Q: What does vdW-DF3-opt1 give for a neutral rubidium vacancy in tetragonal Rb2NaNbOF5 [I4mm] (30-atom cell, from the pure elements) (remark: doubtful: it includes the strain energy of another functional's geometry)?
A: The formation energy is 1.34 eV.

Q: What does LDA give for a neutral antimony vacancy (site 2 of 4) in monoclinic In2Al5P3Sb4 [Cm] (42-atom cell, from the pure elements) (remark: doubtful: it includes the strain energy of another functional's geometry)?
A: The formation energy is 3.38 eV.

Task: estimate the r2SCAN+SOC result for a neutral yttrium antisite on the lanthanum site in rhombohedral lanthanum yttrium scandium selenide (La3Y3ScSe8) [R-3m] (30-atom cell, from the pure elements) (remark: doubtful: it includes the strain energy of another functional's geometry).
Answer: formation energy 0.47 eV

Task: estimate the r²SCAN result for a neutral aluminum antisite on the lutetium site in trigonal LuCuAl intermetallic [P31m] (27-atom cell, from the pure elements).
Answer: formation energy 1.32 eV

Task: estimate the HSE result for a neutral silver vacancy in tetragonal Ba2AgZn4Al3 intermetallic [P-4m2] (40-atom cell, from the pure elements) (remark: doubtful: it includes the strain energy of another functional's geometry).
Answer: formation energy 0.65 eV

Q: What does LDA give for a neutral yttrium antisite on the lead site in hexagonal Y5NiPb3 intermetallic [P63/mcm] (36-atom cell, from the pure elements) (remark: doubtful: it includes the strain energy of another functional's geometry)?
A: The formation energy is 2.30 eV.

Q: What does HSE give for a neutral yttrium vacancy in cubic YAg5 intermetallic [F-43m] (24-atom cell, Ag-rich) (remark: doubtful: it includes the strain energy of another functional's geometry)?
A: The formation energy is 1.75 eV.

Q: What does r²SCAN give for a neutral sulfur antisite on the copper site in monoclinic thallium copper zirconium sulfide (Tl2Cu2ZrS4) [C2/m] (27-atom cell, from the pure elements)?
A: The formation energy is 1.58 eV.

Task: estimate the r²SCAN result for a neutral Sr vacancy in BaSrFeO4 [Cmcm] (28-atom cell, from the pure elements).
Answer: formation energy 7.19 eV

Q: What does LDA give for the neutral sulfur self-interstitial in monoclinic GeBi4S7 [Cm] (36-atom cell, from the pure elements) (remark: doubtful: it includes the strain energy of another functional's geometry)?
A: The formation energy is 0.50 eV.

Q: What does GGA-PBEsol give for a neutral sulfur antisite on the tin site (site 4 of 4) in trigonal ordered PbSn2S1.5Se1.5 [P3m1] (36-atom cell, from the pure elements)?
A: The formation energy is 1.85 eV.

Task: estimate the MACE-MPA-0 (machine-learned potential) result for a neutral uranium vacancy in tetragonal uranium bismuth telluride (UBiTe) [P4/nmm] (24-atom cell, from the pure elements).
Answer: formation energy 0.85 eV